Simulation summary

| Compound | System | Method | Remark | Result |
|---|---|---|---|---|
| reaction HBr* + O* → OH* + Br* on Si-terminated Mo5Si3(110) | - | r²SCAN+rVV10//rev-vdW-DF2 | not checked against measurements | surface reaction energy ΔE, each adsorbate in its own cell -1.42 eV |
| amorphous In-Zn-O with In:Zn = 2:1 | O atom (bonded to 4 In; 2.85 Å from the defect) at an O vacancy holding one H (charge +1; as H on metal; the missing O was bonded to 3 In; nearest metals In at 1.8 Å, In at 2.1 Å, In at 3.5 Å, In at 3.6 Å and In at 3.6 Å) | r²SCAN | such values missed their lab check; a learned potential made the glass; includes a lasting rearrangement of the glass | oxygen-17 quadrupolar coupling C_Q 2.83 MHz; EFG asymmetry parameter η 0.52 |
| wurtzite Al0.67Sc0.33N with Mg on 12.5% of the cation sites and compensating vacancies on 4.17% of the N sites | stress-free, one quasi-random Al26Sc16Mg6N46 cell | HSE06 | the same calculation in r2SCAN+rVV10 missed its lab check | basal-plane high-frequency permittivity ε_∞,11, 3 ∥ c 4.76; ε∞ (E ∥ c) 5.07 |
| the gas-phase reaction CH2CHCHCO → CH2CHCH + CO | - | r²SCAN-D4//PBE0-D3(BJ) | not checked against measurements; a species has a lower, rearranged form | ΔH_r(T = 298 K) 278.5 kJ mol⁻¹ |